## am-InGaZnO4, Zn atom (bonded to 4 O at 1.89 to 2.12 Å), pristine, quenched model 2
DFT-r2SCAN results
remark: such values missed their lab check; a learned potential made the glass
quadrupole coupling C_Q of ⁶⁷Zn: 40.2 MHz
field-gradient asymmetry η: 0.78

## amorphous In-Ga-Zn oxide (In:Ga:Zn = 3:1:2), Zn atom (bonded to 5 O at 1.98 to 2.42 Å), defect-free, quenched sample 5
DFT-r2SCAN results
remark: such values missed their lab check; a learned potential made the glass; the sign means little, as η is near 1
quadrupole coupling C_Q of ⁶⁷Zn: -7.7 MHz
field-gradient asymmetry η: 0.95

## a-GaZnO (Ga:Zn = 1:5), Zn atom (bonded to 4 O; 3.56 Å from the defect) at an O vacancy holding one H (charge -1; as H on metal; the missing O was bonded to 4 Zn; nearest metals Zn at 1.8 Å, Zn at 1.8 Å, Zn at 2.2 Å, Zn at 2.7 Å and Zn at 3.3 Å)
DFT-r2SCAN results
remark: such values missed their lab check; a learned potential made the glass; metals trap two of the electrons, and in HSE06 such forms are almost never as stable as charge +1
quadrupole coupling C_Q of ⁶⁷Zn: 35.2 MHz
field-gradient asymmetry η: 0.84

## amorphous oxide with a metal composition of In:Ga:Zn = 1:3:6, Zn atom (bonded to 4 O; 3.64 Å from the defect) at interstitial H (charge -1; as a hydroxyl; nearest metals Ga at 2.3 Å, Zn at 2.4 Å, Zn at 2.7 Å, Zn at 2.8 Å and In at 3.0 Å)
DFT-r2SCAN results
remark: such values missed their lab check; a learned potential made the glass; metals trap two of the electrons, and in HSE06 such forms are almost never as stable as charge +1
quadrupole coupling C_Q of ⁶⁷Zn: 21.0 MHz
field-gradient asymmetry η: 0.66

## a-GaZnO (Ga:Zn = 1:1), Zn atom (bonded to 3 O; to 4 O without the defect; 2.65 Å from the defect) at an O vacancy (charge +2; the missing O was bonded to 1 Ga and 3 Zn; nearest metals Ga at 2.5 Å, Zn at 2.6 Å, Zn at 2.7 Å, Zn at 2.8 Å and Ga at 3.6 Å)
DFT-r2SCAN results
remark: such values missed their lab check; a learned potential made the glass; includes a lasting rearrangement of the glass
quadrupole coupling C_Q of ⁶⁷Zn: 52.0 MHz
field-gradient asymmetry η: 0.55

## amorphous In-Ga-Zn oxide (In:Ga:Zn = 5:1:6), Zn atom (bonded to 4 O; 3.02 Å from the defect) at interstitial H (charge -1; as H on metal; nearest metals Zn at 1.7 Å, Zn at 1.7 Å, Ga at 2.8 Å, Zn at 3.0 Å and In at 3.1 Å)
LAK on r²SCAN geometries results
remark: such values missed their lab check; a learned potential made the glass; usually not the lowest form at this charge
quadrupole coupling C_Q of ⁶⁷Zn: 34.8 MHz

## amorphous oxide with a metal composition of In:Ga:Zn = 2:1:1, Zn atom (bonded to 4 O and 1 H; to 4 O without the defect; 1.86 Å from the defect) at interstitial H (charge -1; as H on metal; nearest metals In at 1.8 Å, Zn at 1.9 Å, Zn at 1.9 Å, Zn at 2.3 Å and Ga at 3.2 Å)
HSE06 on r²SCAN geometries results
remark: such values missed their lab check; a learned potential made the glass; usually not the lowest form at this charge
quadrupole coupling C_Q of ⁶⁷Zn: -14.7 MHz

## a-InZnO (In:Zn = 2:1), Zn atom (bonded to 4 O; 3.70 Å from the defect) at interstitial H (charge -1; as a hydroxyl; nearest metals Zn at 2.2 Å, In at 2.6 Å, Zn at 2.9 Å, In at 3.1 Å and In at 3.1 Å)
HSE06 on r²SCAN geometries results
remark: such values missed their lab check; a learned potential made the glass; the structure isn't a minimum in HSE06; it may ionize in a larger cell; metals trap two of the electrons, and in HSE06 such forms are almost never as stable as charge +1; includes a lasting rearrangement of the glass
quadrupole coupling C_Q of ⁶⁷Zn: 18.5 MHz

## amorphous oxide with a metal composition of In:Ga:Zn = 1:3:2, Zn atom (bonded to 4 O at 1.94 to 2.07 Å), pristine, quenched model 1
DFT-r2SCAN results
remark: such values missed their lab check; a learned potential made the glass
quadrupole coupling C_Q of ⁶⁷Zn: 22.9 MHz
field-gradient asymmetry η: 0.68

## amorphous In-Zn oxide (In:Zn = 1:1), Zn atom (bonded to 4 O at 1.89 to 2.04 Å) (the higher in coupling of 2 such), defect-free, quenched sample 1
r²SCAN with semicore states results
remark: such values missed their lab check; a learned potential made the glass
quadrupole coupling C_Q of ⁶⁷Zn: -23.0 MHz

## a-InZnO (In:Zn = 1:3), Zn atom (bonded to 4 O; 2.25 Å from the defect) at an O vacancy (charge +2; the missing O was bonded to 1 In and 3 Zn; nearest metals In at 2.1 Å, Zn at 2.3 Å, Zn at 2.7 Å, Zn at 3.1 Å and Zn at 3.2 Å)
LAK on r²SCAN geometries results
remark: such values missed their lab check; a learned potential made the glass
quadrupole coupling C_Q of ⁶⁷Zn: 42.7 MHz

## amorphous oxide with a metal composition of In:Ga:Zn = 3:2:1, Zn atom (bonded to 4 O at 1.87 to 2.27 Å), pristine, quenched model 2
LAK on r²SCAN geometries results
remark: such values missed their lab check; a learned potential made the glass; the sign means little, as η is near 1
quadrupole coupling C_Q of ⁶⁷Zn: 35.6 MHz

## amorphous oxide with a metal composition of In:Ga:Zn = 1:2:1, Zn atom (bonded to 4 O; 3.40 Å from the defect) at an O vacancy (charge +2; the missing O was bonded to 3 Ga; nearest metals Ga at 2.5 Å, Ga at 2.7 Å, Ga at 3.3 Å, Zn at 3.3 Å and Zn at 3.4 Å)
DFT-r2SCAN results
remark: such values missed their lab check; a learned potential made the glass; includes a lasting rearrangement of the glass
quadrupole coupling C_Q of ⁶⁷Zn: -30.6 MHz
field-gradient asymmetry η: 0.30

## amorphous oxide with a metal composition of In:Ga:Zn = 1:1:2, Zn atom (bonded to 3 O; to 4 O without the defect; 1.66 Å from the defect) at an O vacancy (charge 0; the missing O was bonded to 2 In and 2 Zn; nearest metals Zn at 1.7 Å, In at 1.7 Å, In at 2.3 Å, Zn at 3.0 Å and Ga at 3.5 Å)
DFT-r2SCAN results
remark: such values missed their lab check; a learned potential made the glass; the structure isn't a minimum in HSE06
quadrupole coupling C_Q of ⁶⁷Zn: 8.1 MHz
field-gradient asymmetry η: 0.58

## a-InZnO (In:Zn = 1:5), Zn atom (bonded to 4 O; 2.57 Å from the defect) at interstitial H (charge +1; as a hydroxyl; nearest metals Zn at 2.5 Å, Zn at 2.5 Å, Zn at 2.5 Å, Zn at 2.6 Å and Zn at 2.7 Å)
HSE06 on r²SCAN geometries results
remark: such values missed their lab check; a learned potential made the glass
quadrupole coupling C_Q of ⁶⁷Zn: 17.6 MHz

## a-InZnO (In:Zn = 1:2), Zn atom (bonded to 4 O; 2.65 Å from the defect) at interstitial H (charge +1; as a hydroxyl; nearest metals Zn at 2.4 Å, Zn at 2.6 Å, Zn at 2.6 Å, Zn at 2.6 Å and Zn at 2.7 Å)
HSE06 on r²SCAN geometries results
remark: such values missed their lab check; a learned potential made the glass; the structure isn't a minimum in HSE06
quadrupole coupling C_Q of ⁶⁷Zn: -10.2 MHz

## amorphous oxide with a metal composition of In:Ga:Zn = 4:1:1, Zn atom (bonded to 4 O at 1.92 to 2.15 Å), pristine, quenched model 2
DFT-r2SCAN results
remark: such values missed their lab check; a learned potential made the glass; the sign means little, as η is near 1
quadrupole coupling C_Q of ⁶⁷Zn: -15.7 MHz
field-gradient asymmetry η: 0.95

## amorphous In-Ga-Zn oxide (In:Ga:Zn = 5:1:3), Zn atom (bonded to 4 O at 1.91 to 2.10 Å), defect-free, quenched sample 3
HSE06 on r²SCAN geometries results
remark: such values missed their lab check; a learned potential made the glass
quadrupole coupling C_Q of ⁶⁷Zn: 34.2 MHz

## amorphous oxide with a metal composition of In:Ga:Zn = 2:1:2, Zn atom (neighbours O at 1.92, 1.94, 1.99 and 2.10 Å; nearest metal In at 3.04 Å; 2.48 Å from the defect) at interstitial H (charge +1; as a hydroxyl; nearest metals Zn at 2.5 Å, Zn at 2.6 Å, In at 2.8 Å, Zn at 2.9 Å and Zn at 3.0 Å)
LAK on r²SCAN geometries results
remark: such values missed their lab check; a learned potential made the glass
quadrupole coupling C_Q of ⁶⁷Zn: 24.1 MHz
field-gradient asymmetry η: 0.43

## amorphous oxide with a metal composition of In:Ga:Zn = 1:1:4, Zn atom (bonded to 4 O; 3.49 Å from the defect) at interstitial H (charge -1; as a hydroxyl; nearest metals Zn at 2.4 Å, Zn at 2.5 Å, Ga at 2.5 Å, Ga at 2.8 Å and In at 3.2 Å)
LAK on r²SCAN geometries results
remark: such values missed their lab check; a learned potential made the glass; it may ionize in a larger cell; metals trap two of the electrons, and in HSE06 such forms are almost never as stable as charge +1; includes a lasting rearrangement of the glass
quadrupole coupling C_Q of ⁶⁷Zn: 25.9 MHz